- C4Te6 (P21/c): CAM-B3LYP calculated smallest direct gap 3.491 eV